Simulation summary

| compound | space group | system | theory | result |
|---|---|---|---|---|
| AgAl₃ | C2/c | at the lattice parameters of CuAl₃ | r²SCAN | nearest-neighbor distance averaged over all atoms 2.715 angstrom; ⟨d⟩ from the Ag site to its 12 NNs 2.758 angstrom |
| Hg2Al | P21/m | on the lattice of Ag2Al | PBEsol | nearest-neighbor distance averaged over all atoms 2.684 angstrom; ⟨d⟩ from the Hg site to its 12 NNs 2.877 angstrom |
| Na2CdZn3AlGaS8 | P1 | on the lattice of Ag2CdZn3AlGaS8 | PBEsol | nearest-neighbor distance averaged over all atoms 2.309 angstrom; ⟨d⟩ from the Na site to its 4 NNs 2.603 angstrom |
| In2Ga3As4Sb | R3m | on the lattice of In2Ga3P4Sb | r²SCAN | nearest-neighbor distance averaged over all atoms 2.452 angstrom; ⟨d⟩ from the As site to its 4 NNs 2.494 angstrom |